Calculated properties

Calculations on trimethyl(pyrrolidino)silane adsorbed on amorphous Si3N4 with 4.3 NH2 and 4.3 NH per nm² (non-dissociative adsorption, θ = 0.86 nm⁻²) with r2SCAN+rVV10 (remark: one small patch, and a learned potential made the glass; the surface is metastable, as it has a lower form) yield a deformation energy of the surface of 0.01 eV, an E(adsorbate in adsorbed geometry) − E(relaxed free adsorbate) of 0.01 eV, an adsorbate-slab interaction energy, excluding deformation energies of -0.85 eV and an E_ads,nl (nonlocal dispersion part of the adsorption energy) of -0.50 eV.